[PBE+D3] GaAl intermetallic [R-3m], (10-10) slab, slab thickness = 8.4 Å (remark: doubtful): density of states within about 0.2 eV of the Fermi energy = 0.375 states/eV per atom
[DFT (PBE)] rock-salt YBi(001) [Fm-3m], slab thickness = 12.7 Å: density of states within about 0.2 eV of the Fermi energy = 0.144 states/eV per atom
[revPBE+D3(BJ)] Ag2Cu3Al5 intermetallic [C2/m], (010) slab, slab thickness = 6.2 Å: density of states within about 0.2 eV of the Fermi energy = 0.378 states/eV per atom
[DFT (PBEsol)] Hf, (11-20) surface slab, t ≈ 10 Å, outermost Hf atoms replaced with Zr (remark: doubtful): density of states within about 0.2 eV of the Fermi energy = 0.867 states/eV per atom